CO2 (P42/mnm), started as P42/mnm by GAM → computed electronic band gap 6.50 eV